Computed values

Mg2C3 (space group C2/m), anion: C by DFT-r2SCAN => hydrolysis energy (forming CH4) -3.78 eV per H₂O